{"formula": "trigonal W2C (tungsten semicarbide)", "sg": "P-31m", "case": "biaxially strained by +2.4% in the (10-10) plane", "xc": "PBEsol", "density of states within about 0.2 eV of the Fermi level [states/eV per atom]": 0.606, "energy relative to the unstrained cell [meV/atom]": 27.03, "mean in-plane stress, positive in tension [GPa]": 13.98}
{"formula": "tetragonal InGaS3", "sg": "I4/mcm", "xc": "r2SCAN", "remark": "doubtful", "density of states within about 0.2 eV of the Fermi level [states/eV per atom]": 0.088}
{"formula": "monoclinic TaW3Mo3", "sg": "Cm", "case": "biaxially strained by +1% in the (001) plane", "xc": "LDA", "density of states within about 0.2 eV of the Fermi level [states/eV per atom]": 0.456}
{"formula": "orthorhombic B4N3As", "sg": "Imm2", "case": "with the lattice vectors of B4N3P", "xc": "LDA", "density of states within about 0.2 eV of the Fermi level [states/eV per atom]": 0.050}